First-principles data

When monoclinic K3Y2BiO6 in C2/m is calculated with r²SCAN, the first-neighbor distance r(Y–O) is 2.31 angstrom, the first-neighbor distance r(Bi–O) is 2.42 angstrom and the first-neighbor distance r(K–O) is 2.72 angstrom.

We ran r²SCAN on rhombohedral NaSn2(PO4)3 in R-3 and found that its first-neighbor distance r(P–O) is 1.52 angstrom, its first-neighbor distance r(Sn–O) is 2.01 angstrom and its first-neighbor distance r(Na–O) is 2.48 angstrom.

We ran r2SCAN+rVV10 on rhombohedral KNaHg2Br6 in R-3 and found that its first-neighbor distance r(Hg–Br) is 2.56 angstrom, its first-neighbor distance r(Na–Br) is 2.89 angstrom and its first-neighbor distance r(K–Br) is 3.17 angstrom.

We ran r2SCAN+rVV10 on orthorhombic Rb2U2S5 in Cmce and found that its first-neighbor distance r(U–S) is 2.70 angstrom and its first-neighbor distance r(Rb–S) is 3.29 angstrom.

When Sr2AuNpS5 in Cmc21 is calculated with r²SCAN, the first-neighbor distance r(Au–S) is 2.35 angstrom, the first-neighbor distance r(Np–S) is 2.65 angstrom and the first-neighbor distance r(Sr–S) is 3.02 angstrom.

When tetragonal SrPt4Si4 in I422 is calculated with r²SCAN, the first-neighbor distance r(Pt–Si) is 2.43 angstrom and the first-neighbor distance r(Sr–Pt) is 3.31 angstrom.

We ran r²SCAN on L10 TiGa and found that its first-neighbor distance r(Ti–Ga) is 2.79 angstrom.

We ran r²SCAN on monoclinic FeSiB in C2/m and found that its dNN(B–B) is 1.78 angstrom, its first-neighbor distance r(Fe–B) is 2.02 angstrom and its first-neighbor distance r(Si–B) is 2.13 angstrom.

We ran r²SCAN on monoclinic Li3Cr2PuSe6 in C2/m and found that its first-neighbor distance r(Cr–Se) is 2.59 angstrom, its first-neighbor distance r(Li–Se) is 2.60 angstrom and its first-neighbor distance r(Pu–Se) is 2.85 angstrom.

We ran r2SCAN+rVV10 on CsAgPaSe4 in P21/m and found that its first-neighbor distance r(Ag–Se) is 2.51 angstrom, its first-neighbor distance r(Pa–Se) is 2.72 angstrom and its first-neighbor distance r(Cs–Se) is 3.48 angstrom.

When orthorhombic Nb3Ru in Cmcm is calculated with r²SCAN, the first-neighbor distance r(Nb–Ru) is 2.78 angstrom and the dNN(Nb–Nb) is 2.79 angstrom.

When orthorhombic SrGdCuTeSe2 in Cmcm is calculated with r2SCAN+rVV10, the first-neighbor distance r(Cu–Se) is 2.45 angstrom, the first-neighbor distance r(Cu–Te) is 2.63 angstrom, the first-neighbor distance r(Gd–Se) is 2.89 angstrom and the first-neighbor distance r(Sr–Se) is 3.14 angstrom.

When trigonal KThCu2P2 in P-3m1 is calculated with r²SCAN, the first-neighbor distance r(Cu–P) is 2.32 angstrom, the first-neighbor distance r(Th–Cu) is 3.03 angstrom and the first-neighbor distance r(K–P) is 3.44 angstrom.

We ran r²SCAN on orthorhombic Sr2Ni2In in Cmmm and found that its dNN(Ni–Ni) is 2.35 angstrom, its first-neighbor distance r(Ni–In) is 2.82 angstrom and its first-neighbor distance r(Sr–Ni) is 3.10 angstrom.

We ran r²SCAN on hexagonal SnP3O9 in P-6c2 and found that its first-neighbor distance r(P–O) is 1.49 angstrom and its first-neighbor distance r(Sn–O) is 2.21 angstrom.

When orthorhombic Cu2Zn3 in Imma is calculated with r²SCAN, the first-neighbor distance r(Cu–Zn) is 2.50 angstrom.

We ran r2SCAN+U on O3-type sodium ferrite and found that its first-neighbor distance r(Fe–O) is 2.06 angstrom and its first-neighbor distance r(Na–O) is 2.36 angstrom.

When monoclinic BaSr6Mg2 in C2/m is calculated with r²SCAN, the first-neighbor distance r(Sr–Mg) is 3.62 angstrom and the first-neighbor distance r(Ba–Mg) is 3.92 angstrom.

We ran r²SCAN on cubic Sc12MgNi6 in Im-3 and found that its dNN(Ni–Ni) is 2.33 angstrom, its first-neighbor distance r(Sc–Ni) is 2.45 angstrom and its first-neighbor distance r(Sc–Mg) is 3.22 angstrom.

When AlB2-type chromium diboride is calculated with r²SCAN, the dNN(B–B) is 1.71 angstrom and the first-neighbor distance r(Cr–B) is 2.30 angstrom.

We ran r²SCAN on monoclinic Ag2Sc2NpS6 in C2/m and found that its first-neighbor distance r(Ag–S) is 2.52 angstrom, its first-neighbor distance r(Sc–S) is 2.59 angstrom and its first-neighbor distance r(Np–S) is 2.68 angstrom.

We ran r²SCAN on monoclinic HgPdF4 in P21/c and found that its first-neighbor distance r(Pd–F) is 2.16 angstrom and its first-neighbor distance r(Hg–F) is 2.17 angstrom.

When rhombohedral La2Ni5Cu12 in R-3m is calculated with r²SCAN, the dNN(Ni–Ni) is 2.40 angstrom, the first-neighbor distance r(Ni–Cu) is 2.42 angstrom and the first-neighbor distance r(La–Ni) is 2.89 angstrom.

When tetragonal LaPdGeSi2 in I4mm is calculated with r²SCAN, the first-neighbor distance r(Pd–Si) is 2.42 angstrom, the first-neighbor distance r(Pd–Ge) is 2.52 angstrom and the first-neighbor distance r(La–Si) is 3.23 angstrom.